Calculated properties

formula & case & theory & remark & E_a from the adsorbed reactant [eV] \\
\hline
surface reaction (CH3)3CNH2_ads → CH3C(CH2)(CH3)NH2_ads + H_ads on Ru(0001) with 7.9 × 10¹⁴ cm⁻² of preadsorbed NH & lateral cell area: 1.02 nm² & rev-vdW-DF2 & this method missed its lab check on clean surfaces' barriers; the layer rearranges into a higher form than its reference, and a lower one may exist & 0.79 \\